Computed values

At the DFT-r2SCAN level, N on O's site in amorphous In2O3 (remark: a learned potential made the glass; not checked against measurements, and a related check on crystals missed) shows a σ[ε(+1/-1)], site-to-site of 0.24 eV and a σ[ε(+1/-1) − E_V] over sites of 0.28 eV.